First-principles data

compound, space group, case, theory, result
Sn2Ge2Se3Te, "Pm, #6", +1.5% uniaxial strain along [010], rVV10, "energy relative to the unstrained cell 0.770 meV/atom; uniaxial stress, positive in tension 0.570 GPa"
ZnMgTe2, "Pmc21, #26", +2.4% biaxial strain in the (100) plane, DFT-PBEsol, "energy relative to the unstrained cell 8.126 meV/atom; mean in-plane stress, positive in tension 1.768 GPa"
Ni4PdCo, "P3m1, #156", +2.4% uniaxial strain along [11-20], EAM (force field), "energy relative to the unstrained cell 3.298 meV/atom; uniaxial stress, positive in tension 3.501 GPa"
delafossite copper indium oxide, "R-3m, #166", +3.6% shear strain between [0001] and [1-100], WC, energy relative to the unstrained cell 0.760 meV/atom; shear stress 0.475 GPa
Mo2SSe2Te, "R3m, #160", "+2.4% biaxial strain in the (0001) plane, other dimensions held", r2SCAN+D3(BJ)-ATM, "energy relative to the unstrained cell 16.18 meV/atom; mean in-plane stress, positive in tension 4.873 GPa"
In7P2As2Sb3, "R3m, #160", +1.2% uniaxial strain along [0001], PET-OMat-S (machine-learned potential), "energy relative to the unstrained cell 1.024 meV/atom; uniaxial stress, positive in tension 0.866 GPa"
Zn2BeMgTe4, "R3m, #160", -1.6% biaxial strain in the (10-10) plane, DFT (r2SCAN), "energy relative to the unstrained cell 4.202 meV/atom; mean in-plane stress, positive in tension -1.508 GPa"
hexagonal zinc(II) selenide, -, +5.4% shear strain between [11-20] and [1-100], BLYP, energy relative to the unstrained cell 5.726 meV/atom; shear stress 1.358 GPa
Mg3V2O8, Cmce, "+1% biaxial strain in the (001) plane, other dimensions held", PET-MAD-S 1.6+D3(BJ) (machine-learned potential), "energy relative to the unstrained cell 1.824 meV/atom; mean in-plane stress, positive in tension 2.621 GPa"
β1-trinickel silicide, -, +1% uniaxial strain along [110], GFN1-xTB (tight binding), "energy relative to the unstrained cell 0.319 meV/atom; uniaxial stress, positive in tension 0.415 GPa"
WNi4, I4/m, -2.4% uniaxial strain along [110], PET-OMAD-S (machine-learned potential), "energy relative to the unstrained cell 4.787 meV/atom; uniaxial stress, positive in tension -5.609 GPa"
B3As2Sb, "I-4m2, #119", +2.25% shear strain between [001] and [110], DFT (r2SCAN), energy relative to the unstrained cell 3.201 meV/atom; shear stress 3.011 GPa
InGa2BSb3P, Cm, +1% biaxial strain in the (010) plane, DFT (r2SCAN), "energy relative to the unstrained cell 1.820 meV/atom; mean in-plane stress, positive in tension 1.085 GPa"
indium(III) nitride, "F-43m, #216", +2% uniaxial strain along [110], PET-MAD-S 1.6 (machine-learned potential), "energy relative to the unstrained cell 2.535 meV/atom; uniaxial stress, positive in tension 2.673 GPa"
BiSrCsBr6, "P312, #149", -1.6% biaxial strain in the (11-20) plane, DFT-PBEsol, "energy relative to the unstrained cell 0.593 meV/atom; mean in-plane stress, positive in tension -0.135 GPa"
Li2RbSbBr6, "R-3, #148", "+1.6% biaxial strain in the (0001) plane, other dimensions held", mBEEF, "energy relative to the unstrained cell 3.575 meV/atom; mean in-plane stress, positive in tension 0.869 GPa"
PtSn2S4Se2, "C2/m, #12", -1% biaxial strain in the (100) plane, rev-vdW-DF2, "energy relative to the unstrained cell 0.999 meV/atom; mean in-plane stress, positive in tension -0.703 GPa"
NiAs-type magnesium telluride, -, +3% shear strain between [1-100] and [11-20], DFT (LDA), energy relative to the unstrained cell 1.651 meV/atom; shear stress 0.706 GPa
Cd4MgS2Se3, "Imm2, #44", +1.5% biaxial strain in the (001) plane, DFT (r2SCAN), "energy relative to the unstrained cell 1.625 meV/atom; mean in-plane stress, positive in tension 0.634 GPa"
akimotoite (MgSiO3), R-3, +3% uniaxial strain along [0001], DFT (r2SCAN), "energy relative to the unstrained cell 8.165 meV/atom; uniaxial stress, positive in tension 10.27 GPa"
Hg4ZnSe2Te3, R3m, -2% biaxial strain in the (11-20) plane, DFT-PBEsol, "energy relative to the unstrained cell 5.193 meV/atom; mean in-plane stress, positive in tension -1.391 GPa"
tungsten(VI) oxytetrachloride, "I4, #79", +1% biaxial strain in the (001) plane, rVV10, "energy relative to the unstrained cell 0.418 meV/atom; mean in-plane stress, positive in tension 0.278 GPa"
orthorhombic palladium monosilicide, -, -3% biaxial strain in the (001) plane, PET-OMAD-S (machine-learned potential), "energy relative to the unstrained cell 16.99 meV/atom; mean in-plane stress, positive in tension -6.130 GPa"
SnSi3, "Pmmn, #59", "-2.25% biaxial strain in the (010) plane, other dimensions held", PET-OMat-S (machine-learned potential), "energy relative to the unstrained cell 13.60 meV/atom; mean in-plane stress, positive in tension -4.253 GPa"